Computed values

| formula | symmetry | case | theory | remark | result |
|---|---|---|---|---|---|
| m-ZrO$_2$ | - | silicon on the zirconium site (Si$_\text{Zr}$), charge +1, spin 1/2, about C1 symmetry, nucleus: O with 1 Si at 1.62 Å and 2 Zr at 2.17 to 2.19 Å, 2.73 Å from the atom with the most spin | HSE06 hybrid DFT | - | principal ¹⁷O hyperfine value (smallest in size) -2.66 MHz; principal ¹⁷O hyperfine value (middle in size) -2.73 MHz; principal ¹⁷O hyperfine value (largest in size) -11.8 MHz; core-polarization part of the isotropic ¹⁷O hyperfine coupling 2.16 MHz |
| β-Si$_3$N$_4$(0001) with 6.0 × 10¹⁴ NH$_2$/cm² and 6.0 × 10¹⁴ NH/cm² | - | etch step (*N)2SiF2 + HCOOH(g) → (*N)SiF2(OCHO) + *NH (HCOOH breaking the Si-N back bond; once the site has reacted with 1 HF; the site also has a dative bond to *NH2), cell area 1.50 nm² | HSE06-D3(BJ)//r2SCAN+rVV10 | not checked against measurements | adsorption energy before reaction (negative if bound) -0.81 eV |
| gaseous GaCl(OH)⁺ | - | singlet, cation of: chloro(hydroxo)gallium | ωB97X-D3(BJ) | - | Ga-Cl distance 2.017 Å; Ga-O distance 1.698 Å; Cl-Ga-O angle 174 degrees |
| gas-phase ion-pair formation e⁻ + Si(CH2tBu)Cl3 → Si(CH2tBu)Cl2⁺ + Cl⁻ + e⁻ | - | - | ωB97M-V//ωB97X-D3(BJ) | not checked against measurements | thermochemical threshold energy at 0 K 7.97 eV |
| reaction MoH(EtCp)2* → MoH(EtCp)* + (EtCp)* on Mo(110) | - | - | optB88-vdW//rev-vdW-DF2 | the same calculation in rev-vdW-DF2 missed its lab check | activation barrier from the adsorbed reactant 0.19 eV |
| a-InGaZnO$_4$ at a low density of 4.75 g/cm³ | - | Ga atom (neighbours O at 1.84, 1.85, 1.85 and 1.91 Å; nearest metal Ga at 3.06 Å; 4.77 Å from the defect) at an O vacancy (charge +1; the missing O was bonded to 1 In and 1 Ga; nearest metals Ga at 1.9 Å, In at 1.9 Å, In at 3.2 Å, Zn at 3.5 Å and Zn at 3.9 Å) | r2SCAN meta-GGA | not checked against measurements; a learned potential made the glass; this method's Ga and In couplings were 30 to 70% too small in two measured radicals; the isotropic part lacks core polarization; this form is never the stable one in HSE06 | isotropic ⁶⁹Ga hyperfine coupling 18.2 MHz; principal ⁶⁹Ga hyperfine value (smallest in size) 15.6 MHz; principal ⁶⁹Ga hyperfine value (middle in size) 16.0 MHz; principal ⁶⁹Ga hyperfine value (largest in size) 23.0 MHz |
| aqueous conversion of [SbF2(OH)3]²⁻ (roughly square pyramidal, singlet) to [SbOF2(OH)]²⁻ (seesaw, singlet) | - | any H2O consumed or released counted as liquid water | ωB97M-V/SMD//B3LYP-D4 with no outer waters | not checked against measurements | standard Gibbs energy change at 25 °C 17.7 kJ/mol |
| Si$_{0.5}$Ge$_{0.5}$(100) slab with one Si-bound OH and one Ge-bound H per dimer, alternating between the two sides of the row | - | surface Si atom (bonded to Si and Ge, and to 2 O of the adsorbate; 2.5 Å below the adsorbate-free surface's top heavy atom) beside reacted O3 (split into 3 × O (on Si)), adsorption density 0.82 nm⁻² | HSE06 ΔSCF on r2SCAN+rVV10 geometries | one random arrangement of the alloy; other products may be lower | core-level Si 2p3/2 binding energy (from the vacuum level of the adsorbate-free surface, calibrated to one measured line) 105.02 eV; core-level Si 2p3/2 binding-energy shift (relative to the substrate's own line) 1.28 eV |
| gas-phase negative ion formation via e⁻ + TaF$_3$ → TaF$_2$ + F⁻ | - | - | ωB97M-V//ωB97X-D3(BJ) | not checked against measurements; a ground state's spin is unsure | thermochemical threshold energy at 0 K 3.37 eV |
| amorphous Ga-Zn oxide (Ga:Zn = 5:1) | - | O atom (bonded to 2 Ga and 1 Zn; 3.22 Å from the defect) at interstitial H (charge -1; as a hydroxyl; nearest metals Ga at 2.3 Å, Ga at 2.4 Å, Ga at 2.4 Å, Ga at 2.9 Å and Ga at 3.0 Å) | r2SCAN meta-GGA | such values missed their lab check; a learned potential made the glass; metals trap two of the electrons, and in HSE06 such forms are almost never as stable as charge +1 | quadrupole coupling C_Q of ¹⁷O 5.29 MHz; field-gradient asymmetry η 0.43 |
| WN | Pm$\bar{3}$m | aluminum on the tungsten site (Al$_\text{W}$) | PBEsol on r2SCAN geometries | not checked against measurements | solution energy (against bulk Al and bulk W) 0.75 eV |
| CsCl-type LuCd | - | DFT-r2SCAN optimised crystal structure | DFT (PBEsol) | - | product ρλ of resistivity and mean free path (constant mean free path) 11.6 ×10⁻¹⁶ Ω m² |
| GaF$_3$(01$\bar{1}$2) carrying one additional GaF$_3$ formula unit | - | reaction Ga(CH3)* + F* + Al(CH3)3(g) → Ga(CH3)2* + AlF(CH3)2(g) at the added Ga atom (originally bonded to 6 F), 2.01 nm² supercell | rev-vdW-DF2//r2SCAN+rVV10 | not checked against measurements; a state may be metastable | reaction energy of the ligand's uptake -1.13 eV |
| wurtzite AlN co-doped with Be (4.17% of cation sites) and Zr (4.17% of cation sites) | - | σ = 0, single SQS configuration, Al$_{44}$Be$_2$Zr$_2$N$_{48}$ | r2SCAN meta-GGA | the same calculation in r2SCAN+rVV10 missed its lab check | electromechanical coupling kt² 7.6 % |
| isolated neutral La–Tl atom pair | - | lowest electronic state obtained, classical binary collision, repulsive part of the potential only, energy in the centre-of-mass frame | scalar-relativistic MP2 | not checked against measurements | momentum-transfer cross section (at 100 eV) 6.26 Å²; momentum-transfer cross section (at 300 eV) 4.02 Å² |
| amorphous form of In$_2$O$_3$ | - | In atom (bonded to 6 O; 3.85 Å from the defect) at an O vacancy holding one H (charge -1; as H on metal; the missing O was bonded to 3 In; nearest metals In at 1.4 Å, In at 1.9 Å, In at 2.3 Å, In at 3.1 Å and In at 3.8 Å) | HSE06 on r2SCAN geometries | such values missed their lab check, which had only other elements; a learned potential made the glass; metals trap two of the electrons, and in HSE06 such forms are almost never as stable as charge +1 | quadrupole coupling C_Q of ¹¹⁵In -304 MHz |
| amorphous HfSiO$_4$ network | - | reaction Hf-O + H2 → Hf-H + H-O of one molecule with one Hf-O bond, for one 2.24 Å bond chosen as representative, with 6 O around the Hf under attack and 1 Si plus 2 Hf around the leaving O, at 104° and 127° to the bond | PBE0-D3(BJ) on r2SCAN+rVV10 geometries | barely checked against measurements; a learned potential made the glass; probably about 0.2 eV too low, to judge by coupled cluster on molecules; the search is unsure in glasses with a metal; the attacked bond doesn't fully break | transition-state energy (relative to the free gas and the empty glass) 2.00 eV; activation barrier (from the molecule's lowest state beside the bond) 2.10 eV |
| the aqueous cleavage of the Hf-O bond of Hf(OH)3-OZr(OH)3 (a cluster model of doped or mixed HfO2) by water | - | 3 further explicit waters, in pure water, hydrolysis | ωB97M-V/SMD//B3LYP-D4 | this method missed its lab check; the metal has fewer neighbors than in many solids, so may react far more easily than its film; the metal may hold too few waters; ωB97M-V's barriers on metals are below measured ones; forms with a further bridge, which can be much lower, were left out | gas-phase electronic part of the Gibbs energy barrier at 25 °C 21.8 kJ/mol; continuum solvation part of the Gibbs energy barrier at 25 °C 33.4 kJ/mol; zero-point part of the Gibbs energy barrier at 25 °C 1.5 kJ/mol; thermal enthalpy part of the Gibbs energy barrier at 25 °C -3.9 kJ/mol; entropic (-TΔS) part of the Gibbs energy barrier at 25 °C 7.0 kJ/mol |
| Cu2O(100) with 5.6 bridging OH per nm² (a model of copper's native oxide) | - | reaction C2H3O2* + H2O → AcOH + OH* at a full inhibitor layer of acetic acid (bound by AcOH + OH* → C2H3O2* + H2O; 5.6 per nm²), 1.43 nm² cell, gas at 10 Pa | transition-state theory on r2SCAN+rVV10 | this method missed its lab check on layers' densities and losses; the reference surface relaxed to a lower form; the top comes before the co-reactant splits | log10 of the net rate per site in s⁻¹, ignoring competing reactions (150 °C) -4.2; log10 of the net rate per site in s⁻¹, ignoring competing reactions (250 °C) -3.4; log10 of the net rate per site in s⁻¹, ignoring competing reactions (350 °C) -2.8; log10 of the net rate per site in s⁻¹, ignoring competing reactions (450 °C) -2.3 |
| amorphous SiO$_2$ network | - | reaction Si-O + HCl → Si-Cl + H-O of one molecule with one Si-O bond, representative scissile bond of 1.62 Å, attacked Si center 4-fold coordinated by O, departing O 2-fold by Si with a bond angle of 140° | r2SCAN+rVV10 | a learned potential made the glass; the attacked bond doesn't fully break | zero-point correction to the transition-state energy (relative to the free gas and the empty glass) 0.12 eV; zero-point correction to the reaction energy (from the free gas and the empty glass) 0.14 eV |
| am-HfO$_2$ with a surface OH concentration of 6.7 per nm² | - | C atom (in CH3; bonded to 3 H, and to O of the surface) of reacted CH2 (turned into CH3 (with H from the slab, on O)), adsorption density 0.84 nm⁻² | r2SCAN+rVV10 | one small patch, and a learned potential made the glass; other products may be lower | bond length C-H 1.09 Å; bond length C-O (to the surface) 1.43 Å; height above the adsorbate-free surface's top heavy atom -0.6 Å |
| otherwise clean Si(001) surface in its 2×1 reconstruction under +3.0% in-plane strain | - | reaction Cl* + H* → HCl(g) (recombinative desorption) at neighbouring atoms of two dimers in one row (Si-Cl and Si-H), 2.51 nm² supercell | r2SCAN+rVV10 | this method missed its lab check on barriers; a bare dimer is flat rather than buckled in some state; a lower path may exist; on this stretched face a flat dimer may be lower; the saddle may be that of another motion | activation barrier 2.60 eV; reverse barrier (from the adsorbed products) 0.05 eV; overall barrier (largest rise from any state to a later one, desorption included) 2.87 eV |
| 3C-SiC | F$\bar{4}$3m | boron–boron complex (B$_\text{Si}$–B$_\text{Si}$), most stable configuration of each charge state | HSE06 hybrid DFT | a charge isn't stable at this strain; not checked against measurements | change in formation energy at -2% biaxial strain in the (001) plane in the most favourable orientation (charge -1, Fermi level at the valence band top) -538 meV |
| Si–Si cleavage in SiH$_3$-SiH$_3$ (Si cluster model, etching species: NH$_3$, solvent: water) | - | 3 additional explicit water molecules, 1 M etchant, direct pathway without adduct formation | PBE0-D3(BJ)/SMD//B3LYP-D4 | this method missed its lab check | Gibbs energy barrier at 25 °C (largest rise from the reactants or any minimum reached first) 144.9 kJ/mol; log10 of the Eyring rate per bond in s⁻¹ (25 °C, 1 mol/L of etchant) -12.6 |
| AlN | - | nitrogen interstitial (N$_\text{i}$), charge -2, spin 1/2, about Cs symmetry, nucleus: Al with 5 N at 1.92 to 2.06 Å, 1.97 Å from the atom with the most spin | DD-PBE0 on HSE06 geometries | this charge is never the stable one; the sign means little, as η is near 1 | quadrupole coupling eQVzz/h of ²⁷Al 0.79 MHz |
| an extra Ca atom in hydrogenated amorphous silicon carbide (SiC:H) with 42% H | - | Fermi level at mid-gap | r2SCAN+rVV10 on r2SCAN geometries | not checked against measurements; the glass is a bond-switching model; no lower charge was tried | most stable charge state 0.00 e |
| the gas-phase dissociative electron attachment e⁻ + RhMeCl2 → RhCl2 + CH3⁻ | - | - | CCSD(T)//ωB97X-D3(BJ) | not checked against measurements; a ground state's spin is unsure | thermochemical threshold energy at 0 K 2.00 eV |
| hexagonal ZnO (P63mc) in which Ga substitutes for 2.08% of the Zn (dopant concentration 8.8×10²⁰ cm⁻³) | - | non-SOC calculation, ordered array of neutral impurities, host at its undoped r2SCAN lattice constants | r2SCAN meta-GGA | not checked against measurements | number of free electrons per dopant 1 |
| bilayer of α-In2Se3 (fourfold side down) on α-In2Se3 (fourfold side up) in AcBbA CbBaC stacking | - | stacking listed bottom to top, anions in uppercase | optB86b-vdW | not checked against measurements | calculated band gap 0.5 eV |
| reaction Ir(CH3C(O)CC(CH3)O)(acac)2* → Ir(acac)2* + CH3C(O)CC(CH3)O* on Ir(211) | - | acac: acetylacetonate | harmonic transition-state theory on optB88-vdW//rev-vdW-DF2 | the same calculation in rev-vdW-DF2 missed its lab check on barriers; the barrier may be too low, as DFT didn't follow the whole path | log10 of the forward rate constant in s⁻¹ (200 °C) 9.0; log10 of the forward rate constant in s⁻¹ (300 °C) 9.7; log10 of the forward rate constant in s⁻¹ (400 °C) 10.2; log10 of the backward rate constant in s⁻¹ (300 °C, per site at unit coverages) -8.3 |
| isolated neutral Ca–Pb atom pair | - | head-on impact, CM-frame energies, lowest electronic state obtained | scalar-relativistic PBE0 | not checked against measurements; lacks spin-orbit coupling, which matters here | distance of closest approach (at 1 eV) 2.298 Å; distance of closest approach (at 3 eV) 2.121 Å; distance of closest approach (at 10 eV) 1.802 Å; distance of closest approach (at 30 eV) 1.497 Å; distance of closest approach (at 100 eV) 1.170 Å |
| MoP | P$\bar{6}$m2 | freestanding 1.43-nm-thick (0001)-oriented thin film, 9 atomic planes, both outermost planes Mo, [1$\bar{1}$00] transport at 300 K | RPBE on rescaled r2SCAN geometries | not checked against measurements | ballistic conductance per width 11.1 G₀/nm; ballistic conductance per cross-sectional area 0.600 ×10¹⁵ S/m²; ratio to the bulk's ballistic conductance per area 1.00; ratio to the bulk's conductivity (at the same constant relaxation time) 0.592 |